DFT results

When Hg4Se3S [R3m] is calculated with r2SCAN, the magnetic moment is 0.00 μB/atom.
We ran r2SCAN on Pr4AsS3 [Pm-3m, No. 221] and found that its formation energy is -2.19 eV/atom.